Task: estimate the ωB97M-V/C-PCM//B3LYP-D4 result for the formation of SiH2(OOH)(GeH3) and GeH4 from H2O2 and SiH2(GeH3)2 in aqueous solution (1 mol dm⁻³ in pure water, undissociated forms, no explicit solvent) (remark: checked against only a few measurements).
Answer: Gibbs energy of reaction at 25 °C -46.9 kJ/mol

Q: What does DFT (r2SCAN) give for the 14 non-hydroxyl O atoms (those within 4 Å of the defect) at interstitial H (charge +1; as a hydroxyl; nearest metals Zn at 2.4 Å, Zn at 2.5 Å, Ga at 2.6 Å, In at 2.7 Å and In at 2.8 Å) in amorphous oxide with a metal composition of In:Ga:Zn = 4:2:3 (remark: not checked against measurements; a learned potential made the glass; without the cell's charged background, about 0.2 eV higher per unit of positive charge)?
A: The mean initial-state O 1s binding-energy shift (relative to the same atoms without the defect) is 0.08 eV.

Q: What does harmonic transition-state theory on optB88-vdW//rev-vdW-DF2 give for the transfer of one hydrogen atom from adsorbed CH2CHC to the Mo/N-terminated β-Mo2N(001) surface to leave adsorbed CHCHC (remark: the same calculation in rev-vdW-DF2 missed its lab check on barriers)?
A: The log10 of the backward rate constant in s⁻¹ (300 °C, per site at unit coverages) is 5.9.

Q: What does RPBE give for the Ta adatom on Si/Ta-terminated C40 TaSi2(11-20) (ideal cut, lowest-energy termination) (remark: not checked against measurements; this ideal face wouldn't be stable in equilibrium)?
A: The effective formation energy (against the bulk, stoichiometric crystal at 300 °C) is 1.02 eV.

Q: What does ωB97M-V/SMD//B3LYP-D4 give for the first intermediate in the aqueous cleavage of the In-As bond of In(OH)2(H2O)-AsH2 (a cluster model of InAs) by acetic acid (3 further explicit waters, etchant at 1 mol/L, a path on which the metal first binds the new group; at this point: with the bond whole and a new group other than water on the metal)?
A: The In-As Wiberg bond order (bond to the leaving group) is 0.96, the intrinsic atomic orbital charge on the central In is 1.28 e and the intrinsic atomic orbital charge on the leaving As is -0.15 e.

Task: estimate the r2SCAN ΔSCF on r2SCAN+rVV10 geometries result for a C atom (in CH3; bonded to 3 H, and to Al of the surface; one of 2 alike) of reacted AlMe3 (split into CH3Al (on O) and 2 × CH3 (on Al)) on clean α-Al2O3(0001) surface (coverage 0.73 × 10¹⁴ cm⁻²) (remark: its lab check passed, but had no case like this; other products may be lower).
Answer: core-level C 1s binding energy (from the vacuum level of the adsorbate-free surface, calibrated to one measured line) 287.63 eV

Task: estimate the DFT (r2SCAN) result for Al on Cu's site in Cu2O in Pn-3m.
Answer: Bader charge of the Al atom (defect charge +2) 2.23 e, Bader charge of the Al atom (defect charge +1) 1.95 e and Bader charge of the Al atom (defect charge 0) 1.70 e

Task: estimate the harmonic transition-state theory on RPBE//rev-vdW-DF2 result for the elementary step RuCl2(ads) + H(ads) → RuCl(ads) + HCl(ads) on the Al-terminated (100) surface of RuAl (remark: only an estimate, as no saddle converged).
Answer: log10 of the forward rate constant in s⁻¹ (200 °C, per site at unit coverages) -1.1, log10 of the forward rate constant in s⁻¹ (300 °C, per site at unit coverages) 1.6, log10 of the forward rate constant in s⁻¹ (400 °C, per site at unit coverages) 3.5 and log10 of the backward rate constant in s⁻¹ (300 °C, per site at unit coverages) 9.3

Task: estimate the r2SCAN+rVV10 result for a vacancy of Pt beside a vacancy of Se in free-standing monolayer 1T-PtSe2.
Answer: most stable charge with Fermi level in mid gap 0.00 e

Task: estimate the harmonic transition-state theory on rev-vdW-DF2 result for loss of one H atom from adsorbed (CH3)3CNH2 to the surface, forming (CH3)3CNH* and H*, on Si-terminated WSi2(112) in the tetragonal phase (remark: this method missed its lab check on barriers).
Answer: log10 of the forward rate constant in s⁻¹ (200 °C) 4.4, log10 of the forward rate constant in s⁻¹ (300 °C) 5.9, log10 of the forward rate constant in s⁻¹ (400 °C) 7.0, log10 of the backward rate constant in s⁻¹ (300 °C, per site at unit coverages) 0.3 and log10 of the reaction probability per collision from the gas (300 °C) -0.2

Q: What does r2SCAN+rVV10 give for lone Ta atom on a substrate-free pristine 1H-MoSe2 single layer (saddle-point geometry for through-sheet diffusion) (remark: the top is a crossing of two electronic states; the highest hop lies on one face, not in the crossing)?
A: The distance from the sheet's mid-plane is 2.82 Å, the Bader charge of Ta is 1.07 e, the Hirshfeld moment of Ta is 2.15 μB, the net spin moment is 5 μB, the shortest Ta-Se distance is 2.40 Å and the shortest Ta-Mo distance is 2.85 Å.

Q: What does RPBE//r2SCAN+rVV10 give for the reaction Si2H5* → SiH* + SiH4(g) (elimination from an adsorbed fragment; the group's SiH3 leaves with one of its own H atoms) at the two atoms of one dimer (Si-Si2H5 and Si-H) on otherwise H-covered Si(001)-2×1 (2.36 nm² cell) (remark: not checked against measurements)?
A: The reaction energy (to the separated products) is 1.77 eV, the reaction energy (to the adsorbed products, before desorption) is 1.98 eV and the desorption energy of the gaseous product is -0.21 eV.

Q: What does rev-vdW-DF2//r2SCAN+rVV10 give for the reaction O-H* + Ru(tmm)(CO)3 → O-Ru(CO)3(tmm·H)* (Ru(tmm)(CO)3 = tricarbonyl(trimethylenemethane)ruthenium) on amorphous Si2N2O surface terminated with 1.7 NH2, 3.4 OH and 3.4 NH groups per nm² (1.18 nm² supercell) (remark: r2SCAN+rVV10 missed its lab check on barriers; its edge-sharing tetrahedra may be unusually reactive; one patch of a glass that a learned potential made; the slab has a lower form)?
A: The activation barrier (from the adsorbed state) is 1.04 eV and the transition-state energy (relative to the separated reactants) is 0.41 eV.

Q: What does DFT (r2SCAN) give for an O atom (bonded to 1 In and 2 Ga at 1.86 to 2.25 Å) in amorphous InGaO_x (In/Ga = 1/5) (quenched sample no. 1, free of defects) (remark: such values missed their lab check; a learned potential made the glass)?
A: The quadrupole coupling C_Q of ¹⁷O is 4.00 MHz and the field-gradient asymmetry η is 0.61.

Task: estimate the B2GP-PLYP-D3(BJ)//ωB97X-D3(BJ) result for the gas-phase dissociative electron attachment e⁻ + Mo(NtBu)Me → Mo(NtBu)⁻ + CH3 (remark: not checked against measurements; spin-contaminated).
Answer: thermochemical threshold energy at 0 K 2.21 eV

Q: What does RPBE on rescaled r2SCAN geometries give for a freestanding 0.85-nm-thick (001)-oriented thin film of orthorhombic TiSi2 in Fddd (cell axes a, b, c in order of increasing length, atomic layers: 4, temperature: 300 K, transport direction: [1-10]) (remark: not checked against measurements)?
A: The ballistic conductance per width (Fermi level shifted by -0.2 eV) is 6.16 G₀/nm, the ballistic conductance per width (Fermi level shifted by -0.1 eV) is 6.75 G₀/nm, the ballistic conductance per width (Fermi level shifted by +0.1 eV) is 7.70 G₀/nm and the ballistic conductance per width (Fermi level shifted by +0.2 eV) is 8.27 G₀/nm.